Computed values

Within r2SCAN+rVV10, FrBiMgTe3 [P21/m, monoclinic] is found to have a nearest neighbours (Mg–Te) of 2.78 Å, a nearest neighbours (Bi–Te) of 2.97 Å and a nearest neighbours (Fr–Te) of 3.90 Å.

ScMg2Pt [Cmcm, orthorhombic] was studied in r²SCAN, where its nearest neighbours (Mg–Pt) equals 2.73 Å and its nearest neighbours (Sc–Pt) equals 2.75 Å.

BaPdH2Cl8 [P-1, triclinic] was studied in r2SCAN+rVV10, where its nearest neighbours (H–Cl) equals 1.33 Å, its nearest neighbours (Pd–Cl) equals 2.32 Å and its nearest neighbours (Ba–Cl) equals 3.18 Å.

Within r²SCAN, Y3Ag2Sn4 [C2/m, monoclinic] is found to have a nearest neighbours (Ag–Sn) of 2.76 Å, a nearest neighbours (Y–Ag) of 3.08 Å and a nearest neighbours (Y–Sn) of 3.17 Å.